DFT results

According to r2SCAN+rVV10, a (1 1 4)-oriented surface of ordered MgTe0.75Se0.25 in #115 has an ionisation energy of 6.1 eV.

At the r2SCAN meta-GGA level, a (11-20)-oriented surface of GaHgSbTe in #160 shows an ionisation energy of 4.9 eV.

According to r2SCAN+rVV10, a (11-20)-oriented surface of InGaSe3 (indium gallium selenide) in #169 has an ionisation energy of 6.0 eV.

At the r2SCAN+rVV10 level, a (0 0 1)-oriented surface of LaBiTe (lanthanum bismuth telluride) in #62 shows an ionisation energy of 4.2 eV.

According to r2SCAN meta-GGA, the (10-12) surface of RaCa2O3 in P-3m1 has an ionisation energy of 3.5 eV.

At the r2SCAN+D4 level, a (10-17)-oriented surface of P2Te3 in #166 shows an ionisation energy of 4.7 eV.

According to DFT (PBEsol), the (110) surface of AsHS2 in Pna21 has an ionisation energy of 5.4 eV.

At the r2SCAN+D4 level, the (0001) surface of Sb2Te2S in R-3m shows an ionisation energy of 5.0 eV.

At the r2SCAN meta-GGA level, the (11-20) surface of CaZn4Se5 in P3m1 shows an ionisation energy of 5.1 eV.

According to r2SCAN+rVV10, a (0001)-oriented surface of ilmenite-type O3SbTl in #148 has an ionisation energy of 5.6 eV.

At the r2SCAN meta-GGA level, a (1 1 0)-oriented surface of chalcopyrite AgAlTe2 shows an ionisation energy of 5.6 eV.

According to r2SCAN meta-GGA, the (20-1) surface of Ga2AlTe3 in C2/m has an ionisation energy of 5.3 eV.

According to r2SCAN+U, a (0 1 0)-oriented surface of wolframite-type MnMoO4 in #13 has an ionisation energy of 6.1 eV.

At the r2SCAN+rVV10 level, a (0 0 1)-oriented surface of Li2ZnSnSe4 (lithium zinc tin selenide) in #121 shows an ionisation energy of 4.6 eV.

At the r2SCAN+U level, a (1 -1 0)-oriented surface of Na2Mn3O7 (sodium manganese oxide) in #2 shows an ionisation energy of 3.2 eV.

At the r2SCAN+rVV10 level, a (0 1 0)-oriented surface of BKLi2O3 in #62 shows an ionisation energy of 4.9 eV.

At the r2SCAN+U level, the (10-10) surface of Ba3Fe2WO9 in P63mc shows an ionisation energy of 4.2 eV.

At the r2SCAN+rVV10 level, a (1 -1 0)-oriented surface of AgFeCl5 (silver iron chloride) in #15 shows an ionisation energy of 7.6 eV.

According to r2SCAN meta-GGA, a (1 1 1)-oriented surface of cubic BaF2 has an ionisation energy of 7.6 eV.

At the r2SCAN+U level, a (1 1 0)-oriented surface of double perovskite FeO6SbSr2 in #14 shows an ionisation energy of 4.0 eV.

At the r2SCAN meta-GGA level, the (102) surface of InGaN2 in I-42d shows an ionisation energy of 5.5 eV.

According to r2SCAN+rVV10, a (0 1 0)-oriented surface of CaH4O8P2 in #2 has an ionisation energy of 7.5 eV.

At the r2SCAN meta-GGA level, the (101) surface of Cu2CdIn2Se5 in C2221 shows an ionisation energy of 5.2 eV.

According to r2SCAN+rVV10, a (1 0 0)-oriented surface of As4BeCdGe2 in #82 has an ionisation energy of 5.0 eV.